Computed values

Task: estimate the r2SCAN result for NbRh5In4 in P4/mmm.
Answer: resistivity times mean free path along worst axis 14.4 ×10⁻¹⁶ Ω m²

Task: estimate the r2SCAN result for Sr2ZnAl in Amm2.
Answer: resistivity times mean free path along worst axis 48.0 ×10⁻¹⁶ Ω m²

Q: What does r2SCAN give for La3Pt5 in C2/m?
A: The resistivity times mean free path along worst axis is 42.3 ×10⁻¹⁶ Ω m².

Task: estimate the r2SCAN result for Hf3Au4Si2 in P-62m.
Answer: resistivity times mean free path along worst axis 30.9 ×10⁻¹⁶ Ω m²

Task: estimate the r2SCAN+rVV10 result for BaLaRh2Sb2 in P-3m1.
Answer: resistivity times mean free path along worst axis 243 ×10⁻¹⁶ Ω m²

Task: estimate the r2SCAN result for LaMgZn2Al in I-4m2.
Answer: resistivity times mean free path along worst axis 15.5 ×10⁻¹⁶ Ω m²

Q: What does r2SCAN+rVV10 give for La4Pt2I3 in P-3m1?
A: The resistivity times mean free path along worst axis is 635 ×10⁻¹⁶ Ω m².

Task: estimate the r2SCAN result for MgIr3Al2 in Cmmm.
Answer: resistivity times mean free path along worst axis 17.0 ×10⁻¹⁶ Ω m²

Q: What does r2SCAN give for Sc2MgTi in P4/mmm?
A: The resistivity times mean free path along worst axis is 60.9 ×10⁻¹⁶ Ω m².

Q: What does r2SCAN give for Mg3Hf2NbN6 in C2/m?
A: The resistivity times mean free path along worst axis is 48.8 ×10⁻¹⁶ Ω m².

Q: What does r2SCAN give for Pd9Cu2Au in P4/mmm?
A: The resistivity times mean free path along worst axis is 8.75 ×10⁻¹⁶ Ω m² and the spin polarisation of current is 2 %.

Task: estimate the r2SCAN result for Pt2AuIn in I4/mmm.
Answer: resistivity times mean free path along worst axis 15.9 ×10⁻¹⁶ Ω m²